{"compound": "free-standing β-Ga₂O₃ (100) slab (C2/m phase) with 6 cation layers", "system": "indexed on a 12.2 × 3.0 × 5.8 Å cell, 2×1 cell, bare, doped with 1 In for Ga per 35 Å² cell, dopants in the second cation layer", "method": "r2SCAN on r2SCAN+rVV10 geometries", "remark": "not checked against measurements", "solution energy (taking up bixbyite In2O3 and giving off β-Ga2O3) [eV per In]": 0.284, "vacuum-level step change ΔΔE_vac (doped minus undoped, dopant side minus opposite side) [eV]": -0.17}
{"compound": "substrate-free film of 6 cation layers cut parallel to (10-10) from a wurtzite-type GaN crystal (P63mc)", "system": "2×1 cell, bare, doped with 1 In for Ga per 33 Å² cell, dopants in the second cation layer", "method": "PBEsol on r2SCAN+rVV10 geometries", "remark": "not checked against measurements", "solution energy (taking up wurtzite InN and giving off wurtzite GaN) [eV per In]": 0.244, "vacuum-level step change ΔΔE_vac (doped minus undoped, dopant side minus opposite side) [eV]": -0.16}